First-principles data

Cr3RhS6 in P-1, no. 2 | PBE | ρ_calc 4.64 g/cm^3 | decomposition energy ΔEd (compound minus competing phases) 56 meV/atom | cohesive energy 4.26 eV per atom
Mn2FeCl6 in P4_2/mnm, no. 136 | PBE+U | ρ_calc 2.99 g/cm^3
Hf8Ni2Al9 in P-6m2, no. 187 | r2SCAN | ρ_calc 9.09 g/cm^3 | decomposition energy ΔEd (compound minus competing phases) 19 meV/atom | cohesive energy 5.39 eV per atom | density of states at the Fermi level 0.51 per eV per atom
La2Rh7 in R-3m, no. 166 | r2SCAN | ρ_calc 10.34 g/cm^3 | decomposition energy ΔEd (compound minus competing phases) 6 meV/atom | cohesive energy 5.59 eV per atom | density of states at the Fermi level 0.92 per eV per atom
Th(SO4)F2 in P4/n, no. 85 | r2SCAN | ρ_calc 5.11 g/cm^3 | decomposition energy ΔEd (compound minus competing phases) 19 meV/atom | cohesive energy 5.64 eV per atom
CaCu2Te2 in P-3m1 | r2SCAN | ρ_calc 5.89 g/cm^3 | decomposition energy ΔEd (compound minus competing phases) 75 meV/atom | cohesive energy 3.61 eV per atom
Ni3Se2S in Cm, no. 8 | r2SCAN | ρ_calc 6.61 g/cm^3 | decomposition energy ΔEd (compound minus competing phases) 26 meV/atom | cohesive energy 4.03 eV per atom | density of states at the Fermi level 0.36 per eV per atom
Zn2NCl in Pna2_1, no. 33 | r2SCAN+rVV10 | ρ_calc 4.56 g/cm^3 | decomposition energy ΔEd (compound minus competing phases) -100 meV/atom | cohesive energy 3.05 eV per atom